DFT results

K2TaNbS6 (potassium tantalum niobium sulfide) (Fm-3m) | SevenNet-0 (machine-learned potential) | lowest optical phonon at the zone centre (negative if imaginary): -164.5 cm⁻¹
lithium orthosilicate (Li4SiO4) (P-1) | MACE-MPA-0 (machine-learned potential) | formation energy: -2.5 eV/atom [measured: Li4SiO4 (P21/m): formation enthalpy -552.5 kcal/mol (298 K)]
Ba3HfSn2O9 (P4/mmm) | PBE | electron effective mass: 0.23 m_e
TiNbC (titanium niobium carbide) (R3m) | r2SCAN | volume: 14 Å³/atom
löllingite-type ruthenium diarsenide | PBE | lowest optical phonon at the zone centre (negative if imaginary): 125.5 cm⁻¹
intermetallic CoAgAl2 (P4/mmm), -1.2% equibiaxial strain in (001) | PBEsol | magnetic moment: 0.1 μB/atom
GeSi3O8 (Cmmm), +0.5% biaxial strain in the (001) plane | rigid-ion Morse (force field) | energy relative to the unstrained cell: 0.572 meV/atom | mean in-plane stress, positive in tension: 2.083 GPa
Zn2Sn3O8 (zinc tin oxide) (C2/m), under an applied pressure of 3 GPa | PET-OMat-S (machine-learned potential) | volume: 13 Å³/atom
full-Heusler NbFe2Al (Fm-3m) | PBE | calculated band gap: 0.3 eV
TaNbCN (Pmn21) | PBEsol | density of states within about 0.4 eV of the Fermi level: 0.505 states/eV per atom
LiPZr2O6 (P4/mmm) | WC (remark: doubtful: the gap is so narrow that the bands may be crossed or inverted) | calculated band gap: 0.1 eV
Na2TaNbO6 (sodium tantalum niobium oxide) (R3), +3% equibiaxial strain in (0001) | PBE | lattice constant a: 5.710 Å | lattice constant c: 13.61 Å | density: 5.392 g/cm³ | mean distance to the nearest neighbour: 2.058 Å | shortest distance from Ta to its first shell of neighbours: 1.920 Å | longest distance from Ta to its first shell of neighbours: 2.121 Å
MnCoPtNi (Pmmm) | WC | magnetic moment: 1.1 μB/atom
Ga3AlAs4 (Cm) | HSE06@PBE | calculated smallest direct gap: 1.398 eV [measured: Ga0.75Al0.25As (alloy, F-43m): band gap 1.81 eV (film, 300 K, direct, reflectivity)]
ordered AlP0.5As0.5 (R3m), -1.5% strain along the [1-100] axis, no transverse cell relaxation | PBE | calculated band gap: 1.2 eV
HfSiC2 (P-4m2), in the unit cell of MoSiC2 | PBE | mean distance to the nearest neighbour: 1.930 Å | mean distance from the Hf site to its 4 nearest neighbours: 2.094 Å
VWN (vanadium tungsten nitride) (Cm) | PET-MAD-S 1.6 (machine-learned potential) | formation energy: -0.6 eV/atom
GeBiSbS4 (I-4m2) | PW91 (remark: doubtful: it includes the strain energy of another functional's geometry) | formation energy: -0.2 eV/atom
molybdenum phosphide (MoP) (P-6m2), under uniaxial strain of +0.8% in the [11-20] direction | PBE | lattice constant c: 3.189 Å | density: 7.221 g/cm³ | mean distance to the nearest neighbour: 2.460 Å | shortest distance from P to its first shell of neighbours: 2.460 Å | longest distance from P to its first shell of neighbours: 2.464 Å | mean transverse strain: -0.194 % [measured: unstrained MoP (P-6m2): density 7.34 g/cm³; unstrained MoP (WC type, P-6m2): a = 3.23, c = 3.2 Å]
PbSn3O4H6 (Fm-3m), under an applied pressure of 12 GPa | PBEsol | calculated band gap: 0.4 eV
wurtzite copper(I) iodide (P63mc) | r2SCAN+D3(BJ) | formation energy: -0.3 eV/atom [measured: CuI (F-43m): formation enthalpy -67.8 kJ/mol (298.15 K)]
Zn8S4Te3Se (P3m1) | PET-OMat-S (machine-learned potential) | volume: 24 Å³/atom
2H-WSe2 (P63/mmc) | GFN1-xTB (tight binding) | bulk modulus: 55 GPa [measured: bulk modulus 72 GPa]
SrPbTi2O6 (strontium lead titanium oxide) (P4/mmm), +1.2% equibiaxial strain in (001) | r2SCAN | electron effective mass: 0.69 m_e